Calculations on W at the Zn position in ZnInGaO$_{4}$ (space group R3m, no. 160) (orientationally averaged, ordered configuration, 1×10²⁰ cm⁻³ defects in the +4 charge state, without scattering by free carriers) with HSE06 (partly with r²SCAN force constants) + T-matrix and Boltzmann transport (remark: the same calculation in r2SCAN missed its lab check on dopants that give free carriers; the defect's scattering is probably a little low; the real, disordered material conducts heat much less well; probably a little high, from the phonon mesh) yield a decrease in the lattice contribution to the thermal conductivity at 300 K of 39 % and an increase in thermal resistivity at 300 K of 25 m K/kW.

Calculations on the reaction SiH3Me → SiCH5* + H* (SiH3Me = methylsilane) on dried a-SiO$_{2}$ substrate with strained Si exposed at the surface and free OH at 1.4 groups/nm² (1.45 nm² surface unit cell) with rev-vdW-DF2//r²SCAN+rVV10 (remark: r2SCAN+rVV10 missed its lab check on barriers; one patch of a glass that a learned potential made; the slab has a lower form) yield an activation barrier relative to the adsorbed state of 0.38 eV and an apparent barrier (transition state vs. separated reactants) of 0.00 eV.

With harmonic transition-state theory on rev-vdW-DF2, we obtain for the reaction Ru(tmm)(CO)3* → Ru(tmm)(CO)2* + CO* on Ru(0001) precovered with 3.1 tmm per nm² (1.59 nm² cell, tmm: trimethylenemethane) (remark: this method missed its lab check on clean surfaces' barriers; getting through the layer probably has a higher barrier; may be too fast, as any rise to the separated fragments isn't counted) a log10 k$_{f}$(200 °C) in s⁻¹ of 0.6, a log10 k$_{f}$(300 °C) in s⁻¹ of 2.1, a log10 k$_{f}$(400 °C) in s⁻¹ of 3.2 and a log10 of the unblocked reaction probability per gas-surface encounter at 300 °C (no blocking by the layer) of -11.2.

Calculations on a Zn atom (bonded to 4 O at 1.95 to 2.12 Å) in amorphous In-Ga-Zn oxide (In:Ga:Zn = 1:1:2) (defect-free, quenched sample 4) with LAK on r²SCAN geometries (remark: such values missed their lab check; a learned potential made the glass) yield a ⁶⁷Zn quadrupolar coupling constant C_Q of 19.6 MHz.

With harmonic transition-state theory on r²SCAN+rVV10//rev-vdW-DF2, we obtain for the surface reaction MoCl$_{5}$* + SiI$_{3}$* ⟶ MoCl$_{4}$* + SiClI$_{3}$* on the Si-terminated tetragonal MoSi$_{2}$(112) slab (remark: the same calculation in rev-vdW-DF2 missed its lab check on barriers; an adsorbate has partly split; close to its periodic image, so may depend on the cell's size; a much lower path may exist; only an estimate, as no saddle converged; further bonds break past the saddle) a log10 k$_{b}$ (s⁻¹ per site, unit coverages) at 300 °C of -2.0.

Calculations on an isolated pair of neutral Sr and Ru atoms (lowest electronic state found, positive if the Ru end is positive) with scalar-relativistic r²SCAN (remark: the basis may hold a barely bound electron too tightly) yield an electric dipole moment at an internuclear distance of 0.4 Å of 1.25 D.

With DFT-PBEsol, we obtain for La- and F-doped o-Hf$_{0.5}$Zr$_{0.5}$O$_{2}$ (Pca2₁), La on 6.25% of cation sites and F on 3.12% of anion sites (relaxed lattice parameters and positions (zero stress), one Hf$_{15}$Zr$_{15}$La$_{2}$O$_{62}$F$_{2}$ SQS, no configurational averaging) (remark: not checked against measurements) a VRH bulk modulus of 203 GPa and a Hill shear modulus, G$_{H}$ of 97 GPa.

With DFT-r2SCAN, we obtain for interstitial H at the coincidence interface of tetragonal MoSi2(110) with bcc Ta(110) (one solute atom per 1.06 nm², matched at 3:7 surface cells, rotated by 24.7°, Ta strained by 1.4% and -3.1%) (remark: not checked against measurements; an idealized interface, with no sites tried inside the Ta) an E$_{seg}$,min (bulk interstitial reference in MoSi$_{2}$, negative = bound) of -1.68 eV.

With r²SCAN+rVV10, we obtain for the reaction Al-N + H2O → Al-OH + H-N of one molecule with one Al-N bond in vitreous AlN (for one 2.04 Å bond chosen for a low-energy transition state, attacked Al bonded to 4 N, leaving N bonded to 4 Al at 87°, 114° and 116° to that bond) (remark: a learned potential made the glass) a ΔZPE of the pre-reaction complex (vs. free molecule + bare glass) of 0.12 eV and a zero-point energy correction to the transition-state energy relative to the free gas and the empty glass of 0.09 eV.

Calculations on a free-standing 1.18 nm thick (111) film of Mo (space group Im-3m) (13 atomic layers, 300 K, current along [1-21]) with PBEsol + non-self-consistent spin-orbit coupling on rescaled r²SCAN geometries (remark: not checked against measurements) yield a ballistic-limit G/W of 7.67 G₀/nm, a Sharvin conductance per unit area of 0.506 ×10¹⁵ S/m², a ballistic G/A as a fraction of the bulk value of 0.400 and a fraction of bulk conductivity at the same constant scattering time of 0.141.

With DFT-PBEsol, we obtain for a 5-atom Ta cluster on bare θ-TaN(0001), ending in Ta (unreacted with the surface) (remark: the same calculation in r2SCAN+rVV10 missed its lab check) an energy of the heaped or upright form less the flat-lying form of 1.34 eV.

Calculations on the elementary step Rh(CO)$_{4}$* → Rh(CO)$_{3}$* + CO* on Rh(111) at an O precoverage of 4.0 nm⁻² (1.01 nm² surface supercell) with harmonic transition-state theory on optB88-vdW//rev-vdW-DF2 (remark: the same calculation in rev-vdW-DF2 missed its lab check on clean surfaces' barriers; a ligand is bound by another atom than usual; the layer rearranges into a higher form than its reference, and a lower one may exist; the search may have missed a lower arrangement of the layer) yield a log10 k$_{f}$(200 °C) in s⁻¹ of 11.7, a log10 k$_{f}$(300 °C) in s⁻¹ of 11.9 and a log10 k$_{f}$(400 °C) in s⁻¹ of 12.0.

Calculations on an isolated pair of neutral Ba and Pb atoms (lowest electronic state found, relative to the separate atoms) with scalar-relativistic MP2 (remark: not checked against measurements; less sure, as one determinant describes the pair poorly) yield an interaction energy ΔE$_{int}$ at 0.7 Å of 1586.8 eV.

Calculations on the Ge(OH)$_{3}$-NHGe(OH)$_{3}$ + H$_{3}$O⁺ acid hydrolysis reaction (aq, Ge–N cleavage, cluster model of oxidized Ge nitride surface) (with 3 extra explicit water molecules and 1 M etchant, via an associative route) with ωB97M-V/C-PCM//B3LYP-D4 (remark: this method missed its lab check; a lower path may exist) yield an effective activation Gibbs energy at 25 °C (maximum rise above the lowest preceding minimum, reactants included) of 41.3 kJ mol⁻¹ and a log10 of the Eyring rate constant per bond (s⁻¹) at 25 °C and 1 M etchant of 5.6.

Calculations on interstitial B in GaN (in the lowest-energy configuration along its migration path) with DFT-HSE06 (remark: a rival form or path lies close; not checked against measurements) yield a P$_{min}$ (q = +3, E$_{F}$ at VBM), lowest principal value of the elastic dipole tensor P$_{ij}$ (P > 0 for expansion) of 15.0 eV, an intermediate principal component of the defect elastic dipole in charge state +3, Fermi energy at the valence-band maximum, positive for a defect that expands the host of 16.9 eV and a maximum principal elastic dipole, charge +3, E$_{F}$ − E$_{VBM}$ = 0 (positive for expansion) of 16.9 eV.

Calculations on a Ga atom (with a share of the trapped electrons; neighbours O at 1.89, 2.01 and 2.06 Å; nearest metal Ga at 2.63 Å; 1.43 Å from the defect) at an O vacancy (charge 0; the missing O was bonded to 2 Ga and 1 Zn; nearest metals Ga at 1.4 Å, Ga at 1.5 Å, Zn at 2.1 Å, Ga at 2.8 Å and Ga at 3.7 Å) in a-In–Ga–Zn–O with cation ratio In:Ga:Zn = 2:1:1 with LAK ΔSCF on r²SCAN geometries (remark: not checked against measurements; a learned potential made the glass) yield a Ga 2p core-level shift (CLS) from the mean Ga binding energy in the pristine film of -0.03 eV.

With scalar-relativistic ωB97M-V, we obtain for an isolated P⁰–Se⁰ atom pair (lowest-energy electronic solution found, head-on encounter, energy as E$_{CM}$) (remark: not checked against measurements) a distance of closest approach at 1000 eV of 0.506 angstrom and a distance of closest approach at 3000 eV of 0.3322 angstrom.

With DFT-HSE06, we obtain for interstitial Ti in baddeleyite-type HfO$_{2}$ (μ$_{tot}$(q = +4) = 0 μB, μ$_{tot}$(q = +3) = 1 μB) (remark: the host also self-traps holes; such energies were too low in their lab check) a vertical transition energy for radiative hole capture, initial charge state +3 of 0.80 eV and a Franck-Condon photoionization energy for hole release from charge +4 of 3.48 eV.

With r²SCAN+rVV10 with HSE06 band edges, we obtain for P at the Se position in cristobalite-like GeSe$_{2}$ (space group I$\bar{4}$2d, no. 122) (growth conditions chosen to minimise the dopant's formation energy, chemical potentials of -0.03 eV (P) and -0.42 eV (Se) referenced to the elements) (remark: not checked against measurements) a formation energy (charge +1, Fermi level at VBM) of 0.77 eV, a formation energy (charge 0, Fermi level at VBM) of 1.12 eV, a formation energy (charge -1, Fermi level at VBM) of 2.23 eV and a midgap formation energy of 1.04 eV.

Calculations on B at the C position next to B at the C position in 4H-SiC (4H polytype, charge +1, spin 1/2, on the quasi-cubic site of C and the quasi-cubic site of C, about C1 symmetry, nucleus: Si with 3 C at 1.88 to 1.89 Å and 1 B at 1.95 Å, 3.46 Å from the atom with the most spin) with DFT-HSE06 (remark: probably depends on the cell's size; the isotropic part lacks core polarization) yield a smallest-magnitude principal value of the ²⁹Si hyperfine tensor of 5.83 MHz, an intermediate-magnitude principal value of the ²⁹Si hyperfine tensor of 16.6 MHz and a ²⁹Si HF tensor principal value A$_{ii}$ (largest in magnitude) of 17.2 MHz.

Calculations on an adatom of P on free-standing monolayer phosphorene with DFT-HSE06 (remark: not checked against measurements) yield a binding energy of the free neutral atom to the sheet (positive if bound) of 1.62 eV.

Calculations on the reaction [C6H6N]* + MoCl5 → Cl* + [C6H6N]MoCl4 at a full inhibitor layer of aniline (bound by aniline + OH* → C6H6N* + H2O; 2.7 per nm²), less one molecule per cell, on amorphous TiO$_{2}$ with 4.1×10¹⁴ OH/cm² (1.46 nm² surface unit cell) with HSE06-D3(BJ)//r²SCAN+rVV10 (remark: not checked against measurements; from a constrained structure, not a true saddle; one patch of a glass that a learned potential made; the products lie above the transition state) yield an apparent barrier (transition state vs. separated reactants) of -1.90 eV.

With LAK on r²SCAN geometries, we obtain for a Zn atom (bonded to 4 O; 3.37 Å from the defect) at an O vacancy holding one H (charge -1; as H on metal; the missing O was bonded to 3 In; nearest metals In at 1.8 Å, In at 1.9 Å, In at 2.1 Å, Ga at 3.5 Å and In at 3.7 Å) in amorphous In-Ga-Zn oxide (In:Ga:Zn = 3:1:1) (remark: such values missed their lab check; a learned potential made the glass; it may ionize in a larger cell; metals trap two of the electrons, and in HSE06 such forms are almost never as stable as charge +1) a ⁶⁷Zn quadrupolar coupling constant C_Q of -12.4 MHz.

With ωB97M-V//PBE0-D3(BJ), we obtain for the gas-phase reaction SiMe3(NEt2) → SiHMe3 + EtN=CHMe (remark: not checked against measurements) a molar enthalpy of reaction, Δ_rH_m, at 298 K of 129.5 kJ mol⁻¹, a Gibbs energy change on reaction at 298 K and 1 bar of 77 kJ mol⁻¹, a Gibbs energy change on reaction at 500 K and 1 bar of 39 kJ mol⁻¹ and a Gibbs energy change on reaction at 700 K and 1 bar of 1 kJ mol⁻¹.

With PBE0-D3(BJ)//ωB97X-D3(BJ), we obtain for the gas-phase dissociative ionization e⁻ + TiCpF2 → TiCpF⁺ + F + 2 e⁻ (remark: not checked against measurements) a thermodynamic energy threshold E$_{thr}$ at 0 K of 12.42 eV.

With DFT-HSE06, we obtain for Ni on In's site in bixbyite In2O3 (space group Ia-3) (charge 0, spin 1/2, on the In site with 6 O at a mean 2.18 Å, about Ci symmetry, nucleus: O with 1 Ni at 1.96 Å and 3 In at 2.20 to 2.27 Å, 1.96 Å from the atom with the most spin, mean of 2 alike) an isotropic hyperfine parameter a for ¹⁷O of -8.60 MHz, an A$_{dip}$(¹⁷O) (A∥ = A$_{iso}$ + 2A_dip) of 5.38 MHz, a nuclear quadrupole coupling constant of ¹⁷O of -4.66 MHz, an asymmetry parameter of the electric-field-gradient (EFG) tensor of 0.38, a local spin population from Voronoi analysis of -0.042 electrons and a net p-electron spin within the atom's projector augmented-wave sphere of -0.037 electrons.

Calculations on the reaction CHCHCHCHCCHC* + O* → CCHCHCHCCHC* + OH* on the Ni(111) surface with rev-vdW-DF2 yield a length of the breaking C-H bond in the transition state of 1.41 angstrom, a transition-state H–O distance for the bond being formed of 1.28 angstrom, a TS imaginary mode frequency with a frozen slab (absolute value) of 1610 cm-1, a net Bader charge of the adsorbate at the transition state of -1.78 e and a ZPE difference between transition state and initial state of -0.13 eV.

Calculations on P replacing Al at the Σ9 (221) symmetric tilt boundary about [1$\bar{1}$0] in CsCl-type NiAl (on an Al site at a distance of 2.7 Å from the grain boundary plane, 1 solute atom per 0.74 nm² of boundary) with DFT-r2SCAN (remark: not checked against measurements) yield a segregation energy E$_{seg}$ (zero: solute substituting in bulk NiAl, negative: bound) of -0.20 eV.

Calculations on interstitial Mo in amorphous HfAl$_{2}$O$_{5}$ (charge state +1, averaged over the lowest-energy site in each cell) with DFT-r2SCAN (remark: a learned potential made the glass; charge or spin leaves the guest in some cells) yield a Bader effective charge of Mo, positive for electron loss of 1.21 e and a total magnetic moment of 3 Bohr magnetons.

Calculations on the gas-phase reaction TiCl3(NEtMe) → TiCl2(NEtMe) + Cl with a collision-limit estimate on ωB97M-V//PBE0-D3(BJ) (remark: not checked against measurements) yield a log10 of the upper limit to the high-pressure-limit rate constant (s⁻¹) at 200 °C of -25.3, a log10 of the upper limit to the high-pressure-limit rate constant (s⁻¹) at 300 °C of -17.9 and a log10 of the upper limit to the high-pressure-limit rate constant (s⁻¹) at 400 °C of -12.7.

With scalar-relativistic r²SCAN, we obtain for an isolated Cu⁰–Zr⁰ atom pair (CM-frame energies, classical scattering off the repulsive wall of the lowest electronic state found) (remark: not checked against measurements) a cross section for momentum transfer at an energy of 100 eV of 3.83 Å², a cross section for momentum transfer at an energy of 300 eV of 2.42 Å², a cross section for momentum transfer at an energy of 1000 eV of 1.38 Å² and a cross section for momentum transfer at an energy of 3000 eV of 0.734 Å².

With ωB97M-V/SMD//B3LYP-D4, we obtain for the aqueous cleavage of the P-O bond of [PH(O)2-OCH2CH3]⁻ by OH⁻ (with 3 extra explicit water molecules and 1 M etchant, via an associative route) (remark: this method missed its lab check; the change with temperature is unreliable; continuum solvation is poor at so high a charge) an effective activation Gibbs energy at 80 °C (maximum rise above the lowest preceding minimum, reactants included) of 127.7 kJ mol⁻¹ and a log10 of the Eyring rate constant per bond (s⁻¹) at 80 °C and 1 M etchant of -6.0.